Computed values

Q: What does r2SCAN+U+rVV10 give for brandtite Ca2Mn(AsO4)2·2H2O?
A: The calculated density is 3.67 g/cm3 and the energy relative to the most stable decomposition products is -19 meV per atom.
Experiment gives Ca2Mn(AsO4)2·2H2O (P21/c) a density of 3.67 g/cm³ (brandtite).

Task: estimate the DFT-r2SCAN result for the Y-Ni compound YNi in Cmcm, No. 63.
Answer: calculated density 6.10 g/cm3, E_coh 4.76 eV/atom and density of states at the Fermi level 0.74 per eV per atom

Q: What does DFT-r2SCAN give for calcium monophosphide in P-62m, No. 189?
A: The calculated density is 2.45 g/cm3, the energy relative to the most stable decomposition products is -35 meV per atom and the E_coh is 4.02 eV/atom.

Q: What does DFT-PBE give for samarium nitride in Fm-3m, No. 225?
A: The calculated density is 8.38 g/cm3, the energy relative to the most stable decomposition products is -1455 meV per atom and the density of states at the Fermi level is 0.02 per eV per atom.
Experiment gives it a density of 8.5 g/cm³ (cubic, theoretical (fully dense) density).

Q: What does DFT-r2SCAN give for antiperovskite rubidium auride oxide?
A: The calculated density is 4.67 g/cm3, the energy relative to the most stable decomposition products is 12 meV per atom and the E_coh is 2.45 eV/atom.

Task: estimate the DFT-PBE result for sodium cobalt hydride (NaCoH4) in Cmcm, No. 63.
Answer: calculated density 2.94 g/cm3, energy relative to the most stable decomposition products 35 meV per atom and E_coh 2.56 eV/atom

Task: estimate the DFT-PBE result for CsCu2VS4 in Ama2.
Answer: calculated density 3.62 g/cm3 and E_coh 4.04 eV/atom

Q: What does DFT-r2SCAN give for hafnium zirconium oxide (Hf3ZrO8) in P1, No. 1?
A: The calculated density is 9.00 g/cm3, the energy relative to the most stable decomposition products is 0 meV per atom and the E_coh is 7.75 eV/atom.

Task: estimate the DFT-r2SCAN result for K3PtH5 in P4/mbm.
Answer: calculated density 3.41 g/cm3, energy relative to the most stable decomposition products 4 meV per atom and E_coh 2.65 eV/atom

Q: What does DFT-PBE give for barium ytterbium yttrium oxide (BaYbY2O5) in Cmcm, No. 63?
A: The calculated density is 6.67 g/cm3, the energy relative to the most stable decomposition products is 33 meV per atom, the E_coh is 6.22 eV/atom and the density of states at the Fermi level is 0.35 per eV per atom.

Q: What does DFT-PBE give for the V-Os compound VOs in Pm-3m, No. 221?
A: The calculated density is 14.55 g/cm3, the energy relative to the most stable decomposition products is 9 meV per atom, the E_coh is 7.12 eV/atom and the density of states at the Fermi level is 1.41 per eV per atom.

Task: estimate the DFT-r2SCAN result for AgHTe in P2_13, No. 198.
Answer: calculated density 4.90 g/cm3 and E_coh 2.41 eV/atom

Q: What does DFT-r2SCAN give for TiSi2O6 in I4/mmm?
A: The calculated density is 1.63 g/cm3, the energy relative to the most stable decomposition products is 68 meV per atom and the E_coh is 6.51 eV/atom.

Q: What does DFT-r2SCAN give for yttrium iron cobalt boride (YFeCo3B) in P6/mmm, No. 191?
A: The calculated density is 7.31 g/cm3, the energy relative to the most stable decomposition products is 74 meV per atom, the E_coh is 5.11 eV/atom and the density of states at the Fermi level is 0.69 per eV per atom.

Q: What does DFT-r2SCAN give for CuAu-ordered copper aluminum diselenide in P-4m2, No. 115?
A: The calculated density is 4.78 g/cm3, the energy relative to the most stable decomposition products is 12 meV per atom and the E_coh is 3.88 eV/atom.
Measurements on CuAlSe2 (chalcopyrite, I-42d) find a density of 4.7 g/cm³.

Task: estimate the r2SCAN+rVV10 result for KAg2PS4 in I-42m, No. 121.
Answer: calculated density 3.89 g/cm3, energy relative to the most stable decomposition products -22 meV per atom and E_coh 3.48 eV/atom